First-principles data

HSE predicts that cadmium incorporated on the silicon sublattice (Cd_Si) in 4H-silicon carbide (4H polytype, charge 0, spin 1, on the hexagonal site of Si, about Cs symmetry, nucleus: Si with 4 C at 1.84 to 1.89 Å, 1.84 Å from the atom with the most spin, mean of 2 alike) (remark: the isotropic part lacks core polarization) has a ²⁹Si isotropic hf coupling (Axx + Ayy + Azz)/3 of 10.4 MHz and an anisotropic ²⁹Si hyperfine constant b (A∥ = a + 2b) of -0.20 MHz.